At the r2SCAN ΔSCF level, Zn on Ga's site in CuAu-I ordered InGaAs2 (P-4m2) (In and Ga in alternate (001) planes (the real alloy is mostly random), charge -1, atom: In with 4 As at 2.60 to 2.64 Å, 4.1 Å from the defect) (remark: such values missed their lab check, which had only other elements; one k-point can split like atoms by about 0.3 eV) shows an In 3d core-level shift relative to the perfect crystal of -0.25 eV, an initial-state contribution to the In 3d core-level shift relative to the perfect crystal of -0.25 eV and a final-state term of the In 3d CLS (referenced to the defect-free bulk) of 0.00 eV.
At the HSE06 ΔSCF on r2SCAN geometries level, an In atom (with a share of the trapped electrons; neighbours O at 2.11, 2.16 and 2.19 Å; nearest metal In at 2.77 Å; 4.14 Å from the defect) at interstitial H (charge -1; as a hydroxyl; nearest metals In at 2.4 Å, In at 2.5 Å, In at 2.6 Å, Ga at 2.9 Å and In at 2.9 Å) in amorphous In-Ga-O with In:Ga = 3:1 (remark: not checked against measurements; a learned potential made the glass; it may ionize in a larger cell; metals trap two of the electrons, and in HSE06 such forms are almost never as stable as charge +1; without the cell's charged background, about 0.2 eV higher per unit of positive charge) shows an In 3d chemical shift in binding energy, referenced to the average of all In sites in the defect-free film of -0.59 eV.
According to HSE06 ΔSCF on r2SCAN geometries, an In atom (with a share of the trapped electrons; neighbours O at 2.09, 2.22, 2.23 and 2.31 Å; nearest metal In at 2.80 Å; 2.11 Å from the defect) at an O vacancy holding one H (charge -1; as H on metal; the missing O was bonded to 3 In; nearest metals In at 2.1 Å, In at 2.1 Å, In at 2.3 Å, In at 3.5 Å and Zn at 3.5 Å) in amorphous In-Zn-O with In:Zn = 1:5 (remark: not checked against measurements; a learned potential made the glass; it may ionize in a larger cell; metals trap two of the electrons, and in HSE06 such forms are almost never as stable as charge +1; without the cell's charged background, about 0.2 eV higher per unit of positive charge) has an In 3d chemical shift in binding energy, referenced to the average of all In sites in the defect-free film of -0.57 eV.
At the HSE06 ΔSCF on r2SCAN geometries level, an In atom (neighbours O at 2.11, 2.12, 2.15 and 2.19 Å; H at 1.80 Å; nearest metal Zn at 3.00 Å; 1.8 Å from the defect) at interstitial H (charge -1; as H on metal; nearest metals In at 1.8 Å, Zn at 2.0 Å, In at 2.8 Å, Ga at 2.9 Å and Zn at 3.2 Å) in amorphous mixed oxide of indium, gallium and zinc in the atomic proportions 1:3:2 (remark: not checked against measurements; a learned potential made the glass; usually not the lowest form at this charge; without the cell's charged background, about 0.2 eV higher per unit of positive charge) shows an In 3d chemical shift in binding energy, referenced to the average of all In sites in the defect-free film of -0.25 eV.
According to LAK ΔSCF on r2SCAN geometries, an In atom (with a share of the trapped electrons; neighbours O at 2.09, 2.15 and 2.18 Å; nearest metal Zn at 2.79 Å; 1.62 Å from the defect) at an O vacancy (charge 0; the missing O was bonded to 1 In, 1 Ga and 1 Zn; nearest metals In at 1.6 Å, Ga at 1.7 Å, Zn at 1.8 Å, In at 3.7 Å and Zn at 4.0 Å) in underdense amorphous InGaZnO4 of density 4.75 g/cm³ (remark: not checked against measurements; a learned potential made the glass) has an In 3d chemical shift in binding energy, referenced to the average of all In sites in the defect-free film of 0.23 eV.
At the LAK ΔSCF on r2SCAN geometries level, an In atom (with a share of the trapped electrons; neighbours O at 2.18, 2.22, 2.32 and 2.38 Å; nearest metal Zn at 2.67 Å; 1.62 Å from the defect) at an O vacancy holding one H (charge -1; as H on metal; the missing O was bonded to 3 Ga; nearest metals In at 1.6 Å, Zn at 1.7 Å, In at 2.6 Å, Ga at 2.7 Å and Zn at 3.9 Å) in amorphous mixed oxide of indium, gallium and zinc in the atomic proportions 1:2:1 (remark: not checked against measurements; a learned potential made the glass; metals trap two of the electrons, and in HSE06 such forms are almost never as stable as charge +1; without the cell's charged background, about 0.2 eV higher per unit of positive charge) shows an In 3d chemical shift in binding energy, referenced to the average of all In sites in the defect-free film of -0.31 eV.
At the r2SCAN ΔSCF level, an In atom (with a share of the trapped electrons; neighbours O at 2.14, 2.28 and 2.31 Å; nearest metal In at 3.00 Å; 2.92 Å from the defect) at an O vacancy holding one H (charge -1; as H on metal; the missing O was bonded to 4 In; nearest metals In at 1.9 Å, In at 2.4 Å, In at 2.7 Å, In at 2.9 Å and In at 3.5 Å) in amorphous mixed oxide of indium, gallium and zinc in the atomic proportions 2:1:1 (remark: not checked against measurements; a learned potential made the glass; it may ionize in a larger cell; metals trap two of the electrons, and in HSE06 such forms are almost never as stable as charge +1; without the cell's charged background, about 0.2 eV higher per unit of positive charge) shows an In 3d chemical shift in binding energy, referenced to the average of all In sites in the defect-free film of -0.75 eV.
According to HSE06 ΔSCF on r2SCAN geometries, an In atom (with a share of the trapped electrons; neighbours O at 2.13, 2.16, 2.22 and 2.28 Å; nearest metal In at 2.94 Å; 2.8 Å from the defect) at interstitial H (charge -1; as a hydroxyl; nearest metals Zn at 2.3 Å, In at 2.5 Å, In at 2.8 Å, Zn at 2.8 Å and Ga at 3.1 Å) in amorphous mixed oxide of indium, gallium and zinc in the atomic proportions 1:1:2 (remark: not checked against measurements; a learned potential made the glass; it may ionize in a larger cell; metals trap two of the electrons, and in HSE06 such forms are almost never as stable as charge +1; includes a lasting rearrangement of the glass; without the cell's charged background, about 0.2 eV higher per unit of positive charge) has an In 3d chemical shift in binding energy, referenced to the average of all In sites in the defect-free film of -0.86 eV.
According to r2SCAN ΔSCF, an In atom (with a share of the trapped electrons; neighbours O at 2.07, 2.11 and 2.16 Å; nearest metal In at 2.80 Å; 1.76 Å from the defect) at an O vacancy (charge 0; the missing O was bonded to 4 In; nearest metals In at 1.8 Å, In at 2.0 Å, In at 2.6 Å, In at 3.0 Å and In at 3.7 Å) in a-In2O3 (remark: not checked against measurements; a learned potential made the glass; it may ionize in a larger cell) has an In 3d chemical shift in binding energy, referenced to the average of all In sites in the defect-free film of -0.28 eV.
At the LAK ΔSCF on r2SCAN geometries level, an In atom (neighbours O at 2.06, 2.12, 2.17, 2.20 and 2.25 Å; nearest metal Zn at 3.04 Å; 2.66 Å from the defect) at interstitial H (charge +1; as a hydroxyl; nearest metals Zn at 2.4 Å, In at 2.7 Å, In at 2.7 Å, In at 2.7 Å and Ga at 3.4 Å) in amorphous mixed oxide of indium, gallium and zinc in the atomic proportions 3:1:2 (remark: not checked against measurements; a learned potential made the glass; without the cell's charged background, about 0.2 eV higher per unit of positive charge) shows an In 3d chemical shift in binding energy, referenced to the average of all In sites in the defect-free film of 0.00 eV.
At the r2SCAN ΔSCF level, an In atom (with a share of the trapped electrons; neighbours O at 2.17, 2.17, 2.18 and 2.40 Å; nearest metal Zn at 2.75 Å; 1.66 Å from the defect) at an O vacancy (charge 0; the missing O was bonded to 2 In and 2 Zn; nearest metals In at 1.7 Å, Zn at 2.1 Å, In at 2.2 Å, Zn at 2.6 Å and Ga at 3.2 Å) in amorphous mixed oxide of indium, gallium and zinc in the atomic proportions 3:1:1 (remark: not checked against measurements; a learned potential made the glass) shows an In 3d chemical shift in binding energy, referenced to the average of all In sites in the defect-free film of -0.26 eV.
According to HSE06 ΔSCF on r2SCAN geometries, the nearest metal to an H on metal at an O vacancy holding one H (charge +1) in amorphous mixed oxide of indium, gallium and zinc in the atomic proportions 4:2:3 (remark: not checked against measurements; a learned potential made the glass; without the cell's charged background, about 0.2 eV higher per unit of positive charge) has a mean In 3d core-level binding-energy shift over 7 In sites (relative to the In mean in the defect-free film) of 0.17 eV, a lowest In 3d chemical shift from the mean indium binding energy in the defect-free film (7 sites where the atom is indium) of -0.30 eV, an In 3d BE shift vs. the defect-free film's In mean (highest of 7 sites occupied by In) of 0.71 eV, a relative In 3d binding energy (In mean in the defect-free film set to zero), mean across the 4 sites with 4 O + 1 H coordination of 0.32 eV and a relative In 3d binding energy (In mean in the defect-free film set to zero), mean across the 3 sites with 5 O + 1 H coordination of -0.02 eV.
According to LAK ΔSCF on r2SCAN geometries, an In atom (with a share of the trapped electrons; neighbours O at 2.08, 2.12 and 2.15 Å; nearest metal In at 2.77 Å; 4.23 Å from the defect) at interstitial H (charge -1; as a hydroxyl; nearest metals Ga at 2.5 Å, Zn at 2.7 Å, In at 2.8 Å, Ga at 3.4 Å and Zn at 3.6 Å) in amorphous In-Ga-Zn oxide (In:Ga:Zn = 1:1:4) (remark: not checked against measurements; a learned potential made the glass; metals trap two of the electrons, and in HSE06 such forms are almost never as stable as charge +1; includes a lasting rearrangement of the glass; without the cell's charged background, about 0.2 eV higher per unit of positive charge) has an In 3d chemical shift in binding energy, referenced to the average of all In sites in the defect-free film of -0.51 eV.
According to HSE06 ΔSCF on r2SCAN geometries, an In atom (with a share of the trapped electrons; neighbours O at 2.04, 2.14, 2.17 and 2.21 Å; nearest metal In at 3.14 Å; 1.96 Å from the defect) at an O vacancy (charge 0; the missing O was bonded to 4 In; nearest metals In at 1.6 Å, In at 2.0 Å, In at 2.2 Å, In at 2.6 Å and Ga at 3.7 Å) in amorphous In-Ga-Zn oxide (In:Ga:Zn = 4:1:1) (remark: not checked against measurements; a learned potential made the glass; it may ionize in a larger cell) has an In 3d chemical shift in binding energy, referenced to the average of all In sites in the defect-free film of -0.49 eV.
At the r2SCAN ΔSCF level, an In atom (neighbours O at 2.15, 2.15, 2.17, 2.21, 2.22 and 2.44 Å; nearest metal In at 3.24 Å; 2.68 Å from the defect) at interstitial H (charge +1; as a hydroxyl; nearest metals Zn at 2.3 Å, In at 2.6 Å, In at 2.7 Å, In at 2.7 Å and Zn at 3.0 Å) in amorphous mixed oxide of indium, gallium and zinc in the atomic proportions 5:1:3 (remark: not checked against measurements; a learned potential made the glass; without the cell's charged background, about 0.2 eV higher per unit of positive charge) shows an In 3d chemical shift in binding energy, referenced to the average of all In sites in the defect-free film of 0.27 eV.
At the r2SCAN ΔSCF on HSE06 geometries level, an In atom (bonded to 5 O at 2.06 to 2.20 Å; 2.6 Å from the defect's centre; 3.2 Å into the amorphous In3GaZn2O8 from the interface) at N on O's site with added H (charge +3; spin moment 1 μB; 1.8 Å into the amorphous In3GaZn2O8 from the interface) in a stack of all-amorphous HfO2-on-In3GaZn2O8 stack (remark: atoms' shifts narrowly missed their lab check; one small model of the interface; the mean of any spin-split line; includes a wider rearrangement of the stack; atoms move off their sites; a lower structure may be missing) shows an In 3d core-level shift relative to the same atom in the defect-free structure of 0.73 eV.
At the r2SCAN ΔSCF level, an In atom (with a share of the trapped electrons; neighbours O at 2.10, 2.12 and 2.15 Å; nearest metal Zn at 2.91 Å; 3.0 Å from the defect) at interstitial H (charge -1; as a hydroxyl; nearest metals In at 2.5 Å, In at 2.6 Å, Zn at 2.6 Å, Zn at 2.7 Å and In at 2.9 Å) in amorphous mixed oxide of indium, gallium and zinc in the atomic proportions 5:1:6 (remark: not checked against measurements; a learned potential made the glass; it may ionize in a larger cell; metals trap two of the electrons, and in HSE06 such forms are almost never as stable as charge +1; includes a lasting rearrangement of the glass; without the cell's charged background, about 0.2 eV higher per unit of positive charge) shows an In 3d chemical shift in binding energy, referenced to the average of all In sites in the defect-free film of -0.33 eV.
According to LAK ΔSCF on r2SCAN geometries, an In atom (neighbours O at 2.06, 2.08, 2.17, 2.20 and 2.23 Å; nearest metal Zn at 2.90 Å) in amorphous In-Zn-O with In:Zn = 1:2 (sample 2, generated by quenching, no defect introduced) (remark: not checked against measurements; a learned potential made the glass) has an In 3d chemical shift in binding energy, referenced to the average of all In sites in the defect-free film of 0.21 eV.
At the r2SCAN ΔSCF level, an In atom (with a share of the trapped electrons; neighbours O at 2.06, 2.15 and 2.17 Å; nearest metal In at 2.78 Å; 2.25 Å from the defect) at interstitial H (charge -1; as a hydroxyl; nearest metals In at 2.3 Å, In at 2.7 Å, Zn at 2.8 Å, In at 2.8 Å and Zn at 3.0 Å) in amorphous In-Zn-O with In:Zn = 1:1 (remark: not checked against measurements; a learned potential made the glass; it may ionize in a larger cell; metals trap two of the electrons, and in HSE06 such forms are almost never as stable as charge +1; includes a lasting rearrangement of the glass; without the cell's charged background, about 0.2 eV higher per unit of positive charge) shows an In 3d chemical shift in binding energy, referenced to the average of all In sites in the defect-free film of -0.19 eV.
According to HSE06 ΔSCF on r2SCAN geometries, an In atom (neighbours O at 2.08, 2.20, 2.21, 2.26, 2.27 and 2.27 Å; nearest metal Ga at 3.07 Å) in amorphous mixed oxide of indium, gallium and zinc in the atomic proportions 1:3:6 (sample 2, generated by quenching, no defect introduced) (remark: not checked against measurements; a learned potential made the glass) has an In 3d chemical shift in binding energy, referenced to the average of all In sites in the defect-free film of -0.15 eV.
According to HSE06 ΔSCF on r2SCAN geometries, an In atom (with a share of the trapped electrons; neighbours O at 2.05, 2.14, 2.18 and 2.20 Å; nearest metal In at 2.78 Å; 4.86 Å from the defect) at interstitial H (charge -1; as a hydroxyl; nearest metals Ga at 2.4 Å, In at 2.5 Å, Ga at 2.6 Å, In at 2.6 Å and In at 2.7 Å) in amorphous In-Ga oxide (In:Ga = 2:1) (remark: not checked against measurements; a learned potential made the glass; metals trap two of the electrons, and in HSE06 such forms are almost never as stable as charge +1; without the cell's charged background, about 0.2 eV higher per unit of positive charge) has an In 3d chemical shift in binding energy, referenced to the average of all In sites in the defect-free film of -0.58 eV.
At the HSE06 ΔSCF on r2SCAN geometries level, the nearest metal to an H on metal at interstitial H (charge -1) in amorphous In-Ga-O with In:Ga = 1:1 (remark: not checked against measurements; a learned potential made the glass; without the cell's charged background, about 0.2 eV higher per unit of positive charge; some sites include a lasting rearrangement of the glass; most sites probably have a lower form) shows a lowest In 3d chemical shift from the mean indium binding energy in the defect-free film (6 sites where the atom is indium) of -0.84 eV and an In 3d BE shift vs. the defect-free film's In mean (highest of 6 sites occupied by In) of 0.19 eV.
According to HSE06 ΔSCF on r2SCAN geometries, the H interstitial adjacent to In at the Hf position in monoclinic hafnium oxide (charge 0, atom: In with 7 O at 2.09 to 2.38 Å, part of the defect) (remark: such values missed their lab check, which had only other elements) has an In 3d core-level binding energy shift relative to substitutional In on the Hf site in charge state -1 of 0.41 eV.
According to PBEsol ΔSCF on HSE06 geometries, an In atom (bonded to 4 As at 2.62 to 2.63 Å; 2.2 Å into the In0.5Ga0.5As from the interface) in a stack of coherent epitaxial film of In0.5Ga0.5As on the (001) surface of InP (remark: atoms' shifts narrowly missed their lab check; one small model of the interface; the alloy is an ordered stand-in) has an In 3d binding energy shift relative to the average inside the In0.5Ga0.5As layer of 0.02 eV, an In 3d core-level shift in the initial-state approximation, referenced to the mean line inside the In0.5Ga0.5As of 0.01 eV and a screening contribution to the In 3d binding energy shift relative to the average in the In0.5Ga0.5As interior of 0.01 eV.
According to PBEsol ΔSCF on HSE06 geometries, an In atom (bonded to 5 O at 2.02 to 2.26 Å; 0.7 Å into the amorphous SiO2 from the interface) in a stack of amorphous SiO2 on amorphous InGaZnO4 (remark: atoms' shifts narrowly missed their lab check; one small model of the interface; includes this model's interface dipole) has an In 3d core-level shift with respect to the mean binding energy in the a-InGaZnO4 interior of 0.59 eV, an initial-state (IS) term of the In 3d core-level shift (CLS) with the mean line inside the amorphous InGaZnO4 taken as zero of 0.34 eV and a final-state contribution to the In 3d core-level shift relative to the mean line inside the amorphous InGaZnO4 of 0.25 eV.
According to HSE06 ΔSCF on r2SCAN geometries, an In atom (neighbours O at 2.09, 2.13, 2.19, 2.22, 2.33 and 2.36 Å; nearest metal Ga at 3.24 Å) in amorphous mixed oxide of indium, gallium and zinc in the atomic proportions 2:1:3 (sample 1, generated by quenching, no defect introduced) (remark: not checked against measurements; a learned potential made the glass) has an In 3d chemical shift in binding energy, referenced to the average of all In sites in the defect-free film of 0.10 eV.
At the HSE06 ΔSCF on r2SCAN geometries level, the nearest metal to an H on metal at an O vacancy holding one H (charge -1; with two electrons trapped on metals) in amorphous mixed oxide of indium, gallium and zinc in the atomic proportions 3:2:1 (remark: not checked against measurements; a learned potential made the glass; without the cell's charged background, about 0.2 eV higher per unit of positive charge; most sites may ionize in a larger cell; some sites include a lasting rearrangement of the glass; most sites are probably less stable than at charge +1) shows a mean In 3d core-level binding-energy shift over 4 In sites (relative to the In mean in the defect-free film) of 0.00 eV, a lowest In 3d chemical shift from the mean indium binding energy in the defect-free film (4 sites where the atom is indium) of -0.29 eV and an In 3d BE shift vs. the defect-free film's In mean (highest of 4 sites occupied by In) of 0.55 eV.
At the LAK ΔSCF on r2SCAN geometries level, an In atom (neighbours O at 2.11, 2.12, 2.16, 2.19, 2.23 and 2.34 Å; nearest metal Ga at 3.03 Å) in amorphous mixed oxide of indium, gallium and zinc in the atomic proportions 2:2:1 (sample 7, generated by quenching, no defect introduced) (remark: not checked against measurements; a learned potential made the glass) shows an In 3d chemical shift in binding energy, referenced to the average of all In sites in the defect-free film of -0.17 eV.
At the r2SCAN ΔSCF on HSE06 geometries level, an In atom (bonded to 5 O at 2.06 to 2.31 Å and 1 F at 2.27 Å; bonded to the added F; 6.6 Å into the amorphous In3GaZn2O8 from the interface) at an O vacancy with added 2 F (charge 0; 6.6 Å into the amorphous In3GaZn2O8 from the interface) in a stack of all-amorphous Al2O3-on-In3GaZn2O8 stack (remark: atoms' shifts narrowly missed their lab check; one small model of the interface; includes a wider rearrangement of the stack) shows an In 3d core-level shift relative to the same atom in the defect-free structure of 0.41 eV.
According to HSE06 ΔSCF, an In atom (bonded to 3 As at 2.55 to 2.56 Å; 4.2 Å from the defect's centre; 5.7 Å into the In0.5Ga0.5As from the interface) at O on As's site with added H (charge +2; 3.0 Å into the In0.5Ga0.5As from the interface) in a stack of Al2O3/As-terminated In0.5Ga0.5As(001) (remark: atoms' shifts narrowly missed their lab check; one small model of the interface; the alloy is an ordered stand-in) has an In 3d CLS vs. the mean BE in the defect-free In0.5Ga0.5As interior of 0.91 eV.
According to r2SCAN ΔSCF, an In atom (neighbours O at 2.04, 2.06, 2.16 and 2.27 Å; H at 1.80 Å; nearest metal Zn at 2.78 Å; 1.8 Å from the defect) at interstitial H (charge -1; as H on metal; nearest metals In at 1.8 Å, Zn at 1.8 Å, In at 3.0 Å, Zn at 3.1 Å and Zn at 3.2 Å) in amorphous mixed oxide of indium, gallium and zinc in the atomic proportions 2:1:2 (remark: not checked against measurements; a learned potential made the glass; usually not the lowest form at this charge; without the cell's charged background, about 0.2 eV higher per unit of positive charge) has an In 3d chemical shift in binding energy, referenced to the average of all In sites in the defect-free film of -0.43 eV.